Computed values

Q: What does HISS give for Y2Mn2CoNiGe4 (C222, no. 21)?
A: The net magnetic moment μ is 1.1 Bohr magnetons per atom.

Q: What does r2SCAN meta-GGA give for L12 Fe3Pt (Pm-3m) (+3% biaxial strain in the (111) plane)?
A: The lattice parameter a is 3.766 Å, the calculated density is 11.32 g/cm3, the mean NN distance is 2.597 Å, the shortest bond length from Fe to its first coordination sphere is 2.597 Å, the longest Fe bond length in the first coordination shell is 2.727 Å and the (111) out-of-plane strain is -4.477 %.
Measurements on unstrained Fe3Pt (L1_2, Pm-3m) find a = 3.73 Å (ordered, below 850 C).